Calculated properties

r²SCAN gives La2PdPtZn4 [Amm2] a volume of 19.9 Å3/atom. r²SCAN gives Cs3Ag2Cl2F5 [I4/mmm] a volume of 22.3 Å3/atom. r2SCAN+rVV10 predicts that K2PbHfTe4 [P2/m] has a volume of 34.5 Å3/atom. r²SCAN gives Hf3Co2 [C2/m] a volume of 17.2 Å3/atom.